Simulation summary

ScRh3B2 (space group P6/mmm), +1.5% shear strain between [0001] and [1-100] by r²SCAN+SOC => density of states within about 0.2 eV of the Fermi level 0.393 states/eV per atom, energy relative to the unstrained cell 0.998 meV/atom, shear stress 1.699 GPa
SrIrCuZn (space group R3m) by r²SCAN+SOC => density of states within about 0.2 eV of the Fermi level 0.422 states/eV per atom, mean Fermi velocity 4.760 10⁵ m/s
NbV5 (space group #65) by BLYP => density of states within about 0.2 eV of the Fermi level 1.665 states/eV per atom
Zr7Cr (space group #65), at the lattice parameters of Ta7Cr by DFT (r2SCAN) => density of states within about 0.2 eV of the Fermi level 1.136 states/eV per atom
SrYSi (space group #139), at the lattice parameters of SrYGa by r²SCAN+SOC => density of states within about 0.2 eV of the Fermi level 0.781 states/eV per atom
TaIr (space group #65) by DFT (PBEsol) => density of states within about 0.2 eV of the Fermi level 0.757 states/eV per atom, mean Fermi velocity 4.682 10⁵ m/s
MgNiGa (space group I4mm) by HISS => density of states within about 0.2 eV of the Fermi level 0.252 states/eV per atom, mean Fermi velocity 9.162 10⁵ m/s, shear modulus (Hill average) 55.73 GPa, Young's modulus (Hill average) 137.2 GPa, elastic constant C11 146.3 GPa, elastic constant C12 73.92 GPa
MgYAuGa (space group #216), +1% uniaxial strain parallel to [110] by DFT (PBEsol) (remark: doubtful) => density of states within about 0.2 eV of the Fermi level 0.337 states/eV per atom, mean Fermi velocity 8.292 10⁵ m/s
Nb5Cr (space group #65) by DFT (r2SCAN) => density of states within about 0.2 eV of the Fermi level 1.201 states/eV per atom
Sc3InO (space group #221) by DFT (PBEsol) => density of states within about 0.2 eV of the Fermi level 0.636 states/eV per atom, shear modulus (Hill average) 70.10 GPa, Young's modulus (Hill average) 172.9 GPa, elastic constant C11 197.1 GPa, elastic constant C12 63.62 GPa, elastic constant C44 72.43 GPa
Mg3PtAl3Ge2 (space group #189) by DFT (PBEsol) => density of states within about 0.2 eV of the Fermi level 0.200 states/eV per atom, shear modulus (Hill average) 47.08 GPa, Young's modulus (Hill average) 119.3 GPa, elastic constant C11 149.4 GPa, elastic constant C12 46.58 GPa, elastic constant C13 57.93 GPa
Zr3MoAu2 (space group #123), at the lattice parameters of Zr3MoRh2 by mBEEF => density of states within about 0.2 eV of the Fermi level 0.823 states/eV per atom
GeTe (germanium(II) telluride) (space group #36), at the lattice parameters of SiTe by rev-vdW-DF2 => density of states within about 0.2 eV of the Fermi level 0.221 states/eV per atom, mean Fermi velocity 3.357 10⁵ m/s
Ga4N3As (space group P3m1) by DFT (r2SCAN) => density of states within about 0.2 eV of the Fermi level 0.089 states/eV per atom
NbVSi (space group #129) by HSE12 => density of states within about 0.2 eV of the Fermi level 0.328 states/eV per atom
rock-salt scandium monosulphide, -2.25% [001] uniaxial strain, lateral dimensions fixed by SOGGA => density of states within about 0.2 eV of the Fermi level 0.476 states/eV per atom, mean Fermi velocity 7.857 10⁵ m/s, energy relative to the unstrained cell 8.878 meV/atom, uniaxial stress, positive in tension -7.516 GPa
LaY2Ga (space group #123) by r²SCAN+D3(BJ)-ATM => density of states within about 0.2 eV of the Fermi level 0.871 states/eV per atom, mean Fermi velocity 3.354 10⁵ m/s
MgHfPtZn (space group #216), biaxial ε_∥ = -1.5%, (001) plane by LDA (VWN) => density of states within about 0.2 eV of the Fermi level 0.453 states/eV per atom, mean Fermi velocity 4.215 10⁵ m/s
alpha′-Ag3In (space group Pm-3m) by SG4 => density of states within about 0.2 eV of the Fermi level 0.293 states/eV per atom, mean Fermi velocity 12.26 10⁵ m/s, Drude plasma energy (mean over directions) 8.431 eV, resistivity times mean free path, ρλ (mean over directions) 9.075 10⁻¹⁶ Ω m²
NbSnS2Se2 (space group P-3m1), +2.4% biaxial strain in the (0001) plane by DFT (r2SCAN) => density of states within about 0.2 eV of the Fermi level 0.395 states/eV per atom
Nb3Zn (space group #221), at the lattice parameters of Zr3Zn by SG4 => density of states within about 0.2 eV of the Fermi level 1.516 states/eV per atom, mean Fermi velocity 2.899 10⁵ m/s, Drude plasma energy (mean over directions) 5.334 eV, resistivity times mean free path, ρλ (mean over directions) 6.732 10⁻¹⁶ Ω m²
Ca3Zn2Ga (space group P4/mmm), +1% biaxial strain in the (100) plane by rev-vdW-DF2 => density of states within about 0.2 eV of the Fermi level 0.544 states/eV per atom, energy relative to the unstrained cell 0.834 meV/atom, mean in-plane stress, positive in tension 0.694 GPa
Sc3InB4 (space group #47) by vdW-DF-cx => density of states within about 0.2 eV of the Fermi level 0.385 states/eV per atom
WTaNbRu3 (space group #99) by HSE12 => density of states within about 0.2 eV of the Fermi level 0.467 states/eV per atom